Compound & Space group & Theory & Remark & Density of states within about 0.4 eV of the Fermi level [states/eV per atom] & Spin polarisation near the Fermi level [%] & Largest spin moment on one atom [μB] \\
\hline
V$_6$GeSn$_5$ & P3m1, no. 156 & DFT (LDA) & doubtful & 0.867 & -0.93 & 1.414 \\